Computed values

## a-InGaZnO4 model prepared by cooling at 3 K/ps, 17 O atoms (those within 4 Å of the defect) at an O vacancy holding one H (charge -1; as H on metal; the missing O was bonded to 2 In and 1 Zn; nearest metals In at 1.8 Å, In at 1.8 Å, Zn at 2.0 Å, Ga at 3.0 Å and Ga at 3.4 Å)
r²SCAN results
remark: not checked against measurements; a learned potential made the glass; metals trap two of the electrons, and in HSE06 such forms are almost never as stable as charge +1; without the cell's charged background, about 0.2 eV higher per unit of positive charge
initial-state contribution to the mean oxygen 1s binding-energy shift from the same atoms in the absence of the defect: -0.04 eV